Computed values

Ba2Sn2S3O3 in Fmmm / GGA-PBEsol (remark: doubtful: the cell and its end members may not have kept one structure) / E_mix (ref. BaSnO3 and BaSnS3, both Pm-3m): 130.7 meV per atom